r2SCAN+U run on BaMoO₃ in P4/mmm finished: volumetric mass density = 6.86 g cm⁻³; vs expt.: BaMoO3 (perovskite type, Pm-3m): density 7.079 g/cm³ (X-ray cell volume)
DFT-r2SCAN run on Na₆Ba₃Zr₂₆N₃₉ in P1 finished: volumetric mass density = 5.36 g cm⁻³, N(EF) = 0.224 per eV per atom
DFT-r2SCAN run on Li2Ca13Ge18N32 in C2 finished: volumetric mass density = 4.47 g cm⁻³, formation energy with respect to competing phases = 99 meV/atom, energy of cohesion = 4.53 eV atom⁻¹
DFT-r2SCAN run on GdY₂Sc₂ZrO₁₂ in P1 finished: volumetric mass density = 5.40 g cm⁻³, formation energy with respect to competing phases = 114 meV/atom, energy of cohesion = 6.52 eV atom⁻¹